Within SevenNet-0 (machine-learned potential), Fe$_{2}$CuAl$_{2}$Ga (space group I4/mmm) is found to have a bulk elastic modulus of 134 GPa.
Within r²SCAN+D3(BJ), Sb$_{2}$Te$_{2}$Se$_{3}$ (space group C2/m) is found to have a bulk elastic modulus of 13 GPa.
Cu$_{2}$Ga$_{4}$S$_{6}$IBr (space group P1) was studied in PET-OMAD-S (machine-learned potential), where its bulk elastic modulus equals 46 GPa.
Within HSE06, tetragonal BInNiRh2 (space group P4/mmm, tetragonal) is found to have a bulk elastic modulus of 208 GPa.